First-principles data

When Be on La's site in rhombohedral LaAlO3 (R-3c) (in the growth that favours it most, with chemical potentials relative to the elements of -4.85 eV for Be and -8.07 eV for La) is calculated with r²SCAN with HSE06 band edges + a polaron self-interaction correction (remark: not checked against measurements), the ΔE_f(q = 0) with the Fermi energy at the VBM is 3.97 eV.